LiAgAl2S4 (I-4, no. 82) by HSE -> calculated smallest direct gap 4.18 eV
zinc ferrite (R3m, no. 160) by GGA-PBE -> calculated bandgap 0.1 eV; vs measured: ZnFe2O4 (spinel, Fd-3m): band gap 1.92 eV
calcite-type chromium borate by HSE -> calculated bandgap 4.5 eV
ordered AuI0.5Cl0.5 (Amm2, no. 38) by r2SCAN+rVV10 -> density 7.89 g/cm^3, cohesion energy 2.70 eV/atom
Cu2PNS2 (Cmc21, no. 36) by HSE -> calculated bandgap 2.3 eV
ordered Cs0.75Li0.25F (I-43m, no. 217) by r²SCAN -> magnetic moment per atom 0.0 μB/atom
Cs2Nb3O5F7 (C2/c, no. 15) by r2SCAN+rVV10 -> density 4.36 g/cm^3, E_hull (compound itself excluded from the hull) -9 meV atom⁻¹, cohesion energy 5.72 eV/atom
MnRh2TiTe2 (I-42d) by r²SCAN -> enthalpy of formation -0.7 eV/atom